Calculated properties

Formula & System & Functional & Remark & Segregation energy from a substitutional site in bulk WSi2 (negative if bound) (most stable site) [eV] \\
\hline
Ta substituted for Si at the (211) twin boundary of C11b-type WSi$_{2}$ & 1 solute atom per 0.85 nm² & RPBE & not checked against measurements & -2.86 \\